Simulation summary

WVN2 in P-6m2, No. 187 by DFT (LDA) → density of states within about 0.4 eV of the Fermi level 0.359 states/eV per atom
HfZrN2 in P-3m1 by AM05 → density of states within about 0.4 eV of the Fermi level 0.319 states/eV per atom
SnVS4 in Imma, No. 74 by DFT-r2SCAN → density of states within about 0.4 eV of the Fermi level 0.427 states/eV per atom, spin polarisation near the Fermi level 70.18 %, largest spin moment on one atom 1.139 μB
Sn3C2Ge in P3m1, No. 156 by revTPSS → density of states within about 0.4 eV of the Fermi level 0.194 states/eV per atom
Co8Ge5Si3 in R3, No. 146, at 6 GPa by revPBE → density of states within about 0.4 eV of the Fermi level 0.427 states/eV per atom
NiPtFeMn in Pmmm, No. 47, +4.5% shear strain between [100] and [010] by DFT-PBE → density of states within about 0.4 eV of the Fermi level 0.883 states/eV per atom, largest spin moment on one atom 3.094 μB
Ti4S2Se3Te3 in P3m1, No. 156, on the lattice of Mo4S2Se3Te3 by DFT-PBE (remark: doubtful) → density of states within about 0.4 eV of the Fermi level 0.712 states/eV per atom
CrS2 in Fd-3m, No. 227, -1.5% biaxial strain in the (001) plane by DFT-PBEsol → density of states within about 0.4 eV of the Fermi level 0.685 states/eV per atom, spin polarisation near the Fermi level 74.97 %, largest spin moment on one atom 2.203 μB, energy relative to the unstrained cell 2.493 meV/atom, mean in-plane stress, positive in tension -1.486 GPa
MoW3GeSi7 in Cm, No. 8 by DFT (LDA) → density of states within about 0.4 eV of the Fermi level 0.146 states/eV per atom
Au9HgSn2 in C2, +3% biaxial strain in the (001) plane, other dimensions held by DFT-PBE → density of states within about 0.4 eV of the Fermi level 0.321 states/eV per atom, mean in-plane stress, positive in tension 4.636 GPa
WPtSe4 in Pmn21 by PBEsol+SOC → density of states within about 0.4 eV of the Fermi level 0.548 states/eV per atom
Zr3Sn3C4Ge2 in P3m1, No. 156 by DFT (LDA) → density of states within about 0.4 eV of the Fermi level 0.347 states/eV per atom